Compound & Case & Theory & Remark & Result \\
\hline
low-cristobalite SiO$_2$(101) carrying 4.9 single (Q³) SiOH groups per 100 Å² & reaction O-GeF3* + H2O → O-GeF2(OH)* + HF (co-reactant's ligand exchange; following O-H* + GeF4 → O-GeF3* + HF; the grafted Ge is bonded to one O of the surface), 1.63 nm² cell & r2SCAN+rVV10 & - & zero-point correction to the activation barrier (from the adsorbed state) -0.13 eV; zero-point correction to the transition-state energy (relative to the separated reactants) 0.01 eV; zero-point correction to the adsorption energy before reaction 0.14 eV; zero-point correction to the reaction energy (from the separated reactants to the separated products) 0.01 eV \\
uncovered Nb(110) surface & reaction H2O → OH* + H* (dissociative adsorption), 1.23 nm² cell & r2SCAN+rVV10 & - & zero-point correction to the activation barrier (from the adsorbed state) -0.15 eV; zero-point correction to the transition-state energy (relative to the separated reactants) -0.08 eV; zero-point correction to the adsorption energy before reaction 0.07 eV; zero-point correction to the reaction energy (from the separated reactants to the product) -0.03 eV \\
bare Ge(100)-p(2×2), buckled-dimer reconstruction & reaction SiH3(NiPr2) → SiH3* + NiPr2* (dissociative adsorption), 1.28 nm² cell & r2SCAN+rVV10 & - & zero-point correction to the activation barrier (from the adsorbed state) -0.02 eV; zero-point correction to the transition-state energy (relative to the separated reactants) -0.02 eV; zero-point correction to the adsorption energy before reaction 0.00 eV; zero-point correction to the reaction energy (from the separated reactants to the product) -0.04 eV \\
hydroxylated α-Al$_2$O$_3$(0001) slab bearing 15.3 bridge-bonded OH per nm² & etch step *Al + *OH + HF(g) + H2O(g) → *Al-F + H2O(g) + H2O(g) (HF turning OH into H2O, with H2O as the proton's relay), 1.37 nm² cell & r2SCAN+rVV10 & - & zero-point correction to the activation barrier (from the adsorbed state) -0.02 eV; zero-point correction to the transition-state energy (relative to the separated reactants) 0.16 eV; zero-point correction to the co-adsorption energy of both molecules before reaction 0.18 eV \\
bare m-HfO$_2$($\bar{1}$11) & reaction N2H4 → NHNH2* + H* (dissociative adsorption), 1.31 nm² cell & r2SCAN+rVV10 & - & zero-point correction to the activation barrier (from the adsorbed state) -0.14 eV; zero-point correction to the transition-state energy (relative to the separated reactants) -0.02 eV; zero-point correction to the adsorption energy before reaction 0.12 eV; zero-point correction to the reaction energy (from the separated reactants to the product) 0.01 eV \\
β-Si3N4(0001) with 6.0 NH2 and 6.0 NH per nm² & reaction N-AlEt2* + NH3 + NH3 → N-AlEt(NH2)* + C2H6 + NH3 (co-reactant's ligand exchange; following N-H* + AlEt3 → N-AlEt2* + C2H6; the grafted Al is bonded to one N and two NH2 of the surface), 1.50 nm² cell & r2SCAN+rVV10 & other bonds change too & zero-point correction to the activation barrier (from the adsorbed state) -0.13 eV \\
(2×1)-reconstructed Si(100) carrying one H on every dimer atom & etch step F2(g) → 2 F (together on a further Si), with the surface's Si-Si and Si-H parted, and Si-H formed (the first reaction of F2 near the Si-Si dimer bond of (*Si)2(*SiH)SiF), 1.18 nm² cell & r2SCAN+rVV10 & the saddle may be that of another motion & zero-point correction to the activation barrier (from the adsorbed state) -0.01 eV; zero-point correction to the transition-state energy (relative to the separated reactants) -0.01 eV \\
otherwise clean GaAs(001)-β2(2×4) surface & reaction C2H5* + H* → C2H6(g) (recombinative desorption) at a threefold atom at the trench's edge and the dimer atom that it bears (Ga-C2H5 and As-H), 2.55 nm² cell & r2SCAN+rVV10 & the surface rearranged as it relaxed & zero-point correction to the activation barrier -0.08 eV; zero-point correction to the reaction energy (to the separated products) 0.06 eV \\
bare InP(110) & etch step *InF + HF(g) → *InF-F + H (on 1 P), where F is shared with In (HF splitting its H-F bond; once the site has reacted with 1 HF), 1.47 nm² cell & r2SCAN+rVV10 & - & zero-point correction to the activation barrier (from the adsorbed state) -0.12 eV; zero-point correction to the transition-state energy (relative to the separated reactants) -0.08 eV; zero-point correction to the adsorption energy before reaction 0.03 eV; zero-point correction to the reaction energy (from the separated reactants to the product) 0.00 eV \\
InN (11$\bar{2}$0) surface, otherwise clean & reaction CH3* + H* → CH4(g) (recombinative desorption) at two bonded surface atoms (In-CH3 and N-H), 1.40 nm² cell & r2SCAN+rVV10 & the saddle covers only a later part of the step; the surface rearranged as it relaxed & zero-point correction to the activation barrier -0.15 eV \\